First-principles data

Crystal, Symmetry, System, Functional, Volume [Å³ per atom]
PdAlTe4, C2/m, -2.4% biaxial strain in the (001) plane, DFT-PBEsol, 25